DFT results

- monoclinic BiAg5O4 in P21/c: DFT-r2SCAN bulk modulus 60 GPa
- rhombohedral In3ScS6 in R3: DFT-r2SCAN bulk modulus 84 GPa
- triclinic C4H12N6O3 in P-1: r2SCAN + spin-orbit coupling valence spin splitting 0.00 meV, valence spin splitting coefficient α 0.00 eV Å, conduction spin splitting 0.00 meV, conduction spin splitting coefficient α 0.00 eV Å
- La3FeO6 in Cmc21: r2SCAN+U energy above hull 10 meV/atom, density 5.94 g/cm³